Computed values

At the DFT-r2SCAN level, CaPt2InGe [P4/nmm] shows an interband contribution to ε<sub>2</sub> at 0.5 eV of 76, an interband contribution to ε<sub>2</sub> at 0.75 eV of 47, an interband contribution to ε<sub>2</sub> at 1 eV of 28, an interband contribution to ε<sub>2</sub> at 1.25 eV of 19, an interband contribution to ε<sub>2</sub> at 1.5 eV of 15 and an interband contribution to ε<sub>2</sub> at 2 eV of 12.

At the r²SCAN+rVV10 level, PtC<sub>10</sub>N<sub>2</sub>H<sub>8</sub>Br<sub>2</sub>Cl<sub>2</sub> [P-1, no. 2] shows a m<sub>e</sub>* at 20° from [1−10] of 3.4 m_0, an effective mass of electrons at an angle of 16° to the crystallographic a axis of 5.0 m_0 and a m<sub>e</sub>* at 18° from [1−1−1] of 7.5 m_0.

According to DFT-r2SCAN, Sc<sub>3</sub>Zr<sub>3</sub>MnSb<sub>2</sub> [P-62m, no. 189] has a net spin moment of 0.14 μB/atom.

At the DFT-r2SCAN level, YPd<sub>4</sub>Au<sub>3</sub> [Pmma, no. 51] shows a 4d-projected electron count per Y site in the occupied bands of 1.9, an E<sub>F</sub>-referenced center of mass of the occupied Y 4d partial DOS of -3.30 eV, a 4d-projected electron count per Pd site in the occupied bands of 9.4, an E<sub>F</sub>-referenced center of mass of the occupied Pd 4d partial DOS of -2.53 eV, a 5d-projected electron count per Au site in the occupied bands of 9.7 and an E<sub>F</sub>-referenced center of mass of the occupied Au 5d partial DOS of -4.33 eV.